Calculated properties

[HISS] Y2Ni3ZnGa4 (P-4m2), neutral Ni-on-Y antisite, 30-atom cell: density of states within about 0.4 eV of the Fermi level = 0.436 states/eV per atom
[EAM (force field)] orthorhombic Co7Cu3 (Amm2): bulk modulus = 160 GPa